Simulation summary

Q: What does LAK on r2SCAN geometries give for an O atom (bonded to 1 In, 1 Ga and 1 Zn; 3.27 Å from the defect) at interstitial H (charge +1; as a hydroxyl; nearest metals Ga at 2.4 Å, Zn at 2.7 Å, Zn at 2.9 Å, Zn at 2.9 Å and Ga at 3.1 Å) in amorphous InGaZnO4 of low density (5.24 g/cm³) (remark: such values missed their lab check; a learned potential made the glass)?
A: The ¹⁷O quadrupole coupling constant (C_Q) is 4.69 MHz.